First-principles data

r²SCAN molecular dynamics gives one impact of a neutral 25 eV Xe atom on O/Mo(110) (2×1), θ = 0.5 ML, threefold-hollow adsorption (incident along the normal, on a line that passes 0.97 Å from Mo 0.1 Å below the top and 1.70 Å from Mo at the top, slab at 0 K) (remark: one trajectory, not a mean) a kinetic energy of the remaining atoms at the end of the simulation (619 fs) of 4.43 eV, a change in potential energy ΔU at the end of the trajectory, t = 619 fs of 5.01 eV and an energy dissipated by the damping representing the surrounding solid by the end of the 619 fs run of 13.54 eV.
r²SCAN molecular dynamics predicts that one impact of a neutral 25 eV Ar atom on initially bare TiN(100), after 5.6 exchanges per nm² of N for O (along the normal, targeting a point 0.1 Å from the highest Ti, on a line 0.10 Å from Ti 0.2 Å below the top and 1.94 Å from N at the top, slab at 0 K) (remark: one trajectory, not a mean) has a kinetic energy of the remaining atoms at the end of the simulation (363 fs) of 4.97 eV, a change in potential energy ΔU at the end of the trajectory, t = 363 fs of 6.28 eV and an energy dissipated by the damping representing the surrounding solid by the end of the 363 fs run of 10.69 eV.